Simulation summary

Calculations on GaY$_{2}$I$_{2}$ [P$\bar{3}$m1, no. 164] with r2SCAN+rVV10 yield a ΔE$_{f}$ of -1.20 eV atom⁻¹.

Calculations on TlIn2Cl3 [Cmcm] with vdW-DF-cx yield a ρ$_{calc}$ of 5.24 g/cm³.

With PBEsol, we obtain for CdAgY [P$\bar{6}$2m, no. 189] a ΔE$_{f}$ of -0.38 eV atom⁻¹.

Calculations on PtBaP [P$\bar{6}$m2, no. 187] with r2SCAN yield a ΔE$_{f}$ of -1.19 eV atom⁻¹.

With r2SCAN+rVV10, we obtain for MgSbAs [I2$_{1}$2$_{1}$2$_{1}$, no. 24] a magnetic moment of 0.00 μB/atom.

With rev-vdW-DF2, we obtain for GaICl$_{4}$ [C2, no. 5] a ρ$_{calc}$ of 2.96 g/cm³ and a signed distance to the hull of all other phases (positive above) of 31 meV atom⁻¹.

Calculations on ZnPdZr$_{4}$ [I422, no. 97] with r2SCAN, from the optical spectrum yield an ω$_{p}$,intra of 3.12 eV.

With r2SCAN, for the best-conducting or the mean polarisation, we obtain for Sn$_{6}$Cu$_{8}$Li$_{15}$ [R$\bar{3}$m, no. 166] an E$_{pl}$ of the lowest plasmon mode (best-conducting or average polarization) of 2.60 eV.

Calculations on CaAs$_{2}$O$_{6}$ [P$\bar{3}$1m, no. 162] with r2SCAN (remark: without LO-TO splitting) yield a highest optical phonon frequency at Γ of 758 1/cm.

Calculations on PtBa [P6$_{3}$/mmc, no. 194] with PBEsol yield a ΔE$_{f}$ of -0.74 eV atom⁻¹.

With r2SCAN, we obtain for Mo$_{2}$BaN$_{4}$ [P6$_{3}$22, no. 182] a calculated band gap of 0.00 eV.

Calculations on ScK$_{3}$Cl$_{6}$ [P2$_{1}$/c, no. 14] with r2SCAN yield a high-frequency dielectric constant of 2.70.

With DD-r2SCANH with spin-orbit coupling, we obtain for ZnNaRbTe$_{2}$ [C2/m, no. 12] a calculated band gap of 3.53 eV.

With BEEF-vdW against the same mixture, we obtain for AuLaSb$_{2}$ [P4/nmm, no. 129] (compare: mixture) a BEEF-vdW energy relative to the mixture of competing phases of 13 meV atom⁻¹.

With r2SCAN+rVV10, we obtain for PdGeS [P2$_{1}$3, no. 198] a ρ$_{calc}$ of 6.84 g/cm³, a signed distance to the hull of all other phases (positive above) of 23 meV atom⁻¹ and an atomisation energy per atom of 4.35 eV atom⁻¹.

Calculations on NbZr$_{2}$Si [I$\bar{4}$, no. 82] with r2SCAN yield an rms group velocity of electrons at the Fermi energy of 1.55 10⁵ m/s.

With r2SCAN+rVV10, we obtain for cubic K$_{3}$Sb a magnetic moment of 0.00 μB/atom.

Calculations on Au$_{2}$Mg$_{2}$Sr$_{3}$Te$_{2}$ [R$\bar{3}$m, no. 166] with r2SCAN+rVV10 yield a ρ$_{calc}$ of 5.76 g/cm³, a signed distance to the hull of all other phases (positive above) of 106 meV atom⁻¹, an atomisation energy per atom of 3.61 eV atom⁻¹ and a density of states at the Fermi level of 0.12 per eV per atom.

With r2SCAN, we obtain for Zr$_{3}$GeO$_{8}$ [P$\bar{4}$3m, no. 215] (temperature: 300) a lattice thermal conductivity along the most conductive direction at 300 K (BTE, r2SCAN) of 7.70 W/(m·K), a minimum principal component of κ$_{ph}$(300 K) from the BTE at the r²SCAN level of 7.70 W/(m·K), a κ$_{L}$,max/κ$_{L}$,min at 300 K (r2SCAN, BTE) of 1.00, an isotropic average of the lattice thermal conductivity tensor at 300 K without isotopic disorder (phonon Boltzmann equation, r2SCAN meta-GGA) of 7.79 W/(m·K), a mean relative phonon linewidth at 300 K (BTE, r2SCAN) of 1.6 % and a wave-like tunneling fraction of the lattice thermal conductivity at 300 K from the Boltzmann transport equation with r2SCAN of 5 %.

With r2SCAN+rVV10, we obtain for ZrLu$_{2}$Sb$_{2}$ [P4/nmm, no. 129] a transport spin polarization (negative if minority spins dominate) of 0.0 %, an rms group velocity of electrons at the Fermi energy of 4.08 10⁵ m/s, a ħω_p (minimum over directions) of 0.70 eV, a ρλ figure of merit of 29.9 10⁻¹⁶ Ω m², a best-axis resistivity scaling figure of merit ρ$_{0}$ × λ of 20.5 10⁻¹⁶ Ω m² and a resistivity–mean free path product along the least favorable axis of 377.8 10⁻¹⁶ Ω m².

With r2SCAN, we obtain for WScC$_{2}$ [P6$_{3}$/mmc, no. 194] a ΔE$_{f}$ of -0.46 eV atom⁻¹.

With a learned potential, on a structure that the potential relaxed and DFT didn't, we obtain for SnCSb [P$\bar{3}$m1, no. 164] a MLIP-relaxed volume (no DFT relaxation) of 23.00 Å³/atom, an E$_{f}$ (MLIP energy and geometry, not DFT-relaxed) of 0.047 eV atom⁻¹ and a ΔE$_{MLIP}$ vs. competing phases (MLIP-relaxed, not DFT-relaxed) of 70 meV atom⁻¹.

With r2SCAN, we obtain for KZr2CO2 [P-3m1] a mean atomic volume of 13.9 Å³/atom.

Calculations on (NF4)(BF4) [P-43m] with optB86b-vdW yield a ρ$_{calc}$ of 2.38 g/cm³ and a signed distance to the hull of all other phases (positive above) of 7 meV atom⁻¹.

Calculations on InTcTi$_{2}$ [P4/mmm, no. 123] with r2SCAN yield a ΔE$_{f}$ of -0.47 eV atom⁻¹.

With r2SCAN, we obtain for YBaIO$_{6}$ [P312, no. 149] an optical dielectric constant calculated with r2SCAN of 3.14.

With r2SCAN, we obtain for tetragonal TbPO$_{4}$ (remark: 4f levels left out) a calculated band gap of 6.69 eV.

With a learned potential, quasi-harmonic to first order, on a structure that the potential relaxed and DFT didn't, we obtain for Tl$_{2}$Hg$_{4}$TmNa [Amm2, no. 38] an α$_{L}$ (directional avg., 300 K, ML potential) of 30.2 10⁻⁶/K, a MLIP-predicted mode-averaged Gruneisen parameter at T = 300 K of 2.58, a thermal pressure coefficient at 300 K from a machine-learning potential of 4.55 MPa/K, a MLIP-predicted coefficient of thermal expansion α$_{a}$ at 300 K of 48.8 10⁻⁶/K, a b-axis CTE at 300 K (ML potential) of 12.2 10⁻⁶/K and a coefficient of linear thermal expansion parallel to c at 300 K (machine learning force field) of 29.7 10⁻⁶/K.

With r2SCAN, we obtain for PtPbSe [P2$_{1}$3, no. 198] a ΔE$_{f}$ of -0.46 eV atom⁻¹.

With r2SCAN, we obtain for Cr2SeS [C2] a ΔE$_{f}$ of -0.77 eV atom⁻¹.

With r2SCAN+D4, we obtain for Cu$_{2}$O$_{2}$S [I$\bar{4}$, no. 82] a ρ$_{calc}$ of 4.49 g/cm³.

Calculations on hexagonal Li$_{3}$Sb [P6$_{3}$/mmc, no. 194] with r2SCAN+D4 yield a magnetic moment of 0.00 μB/atom.